Calculated properties

1. wurtzite-type GaN with gadolinium substituted on 33.3% of the cation sites, (0001) thin film under -3% biaxial strain, one quasirandom Ga32Gd16N48 supercell: HSE06 on r²SCAN+rVV10 geometries (remark: this method missed its lab check; 4f levels left out) calculated energy gap (counting any defect levels) 2.94 eV